[SOGGA] Ti4C2PSe in P-6m2, (11-20) surface, 8.0 Å film: vacuum work function = 4.19 eV
[PBEsol] CaPd2Sb in Pnma, (110) slab, 7.8 Å film: vacuum work function = 4.22 eV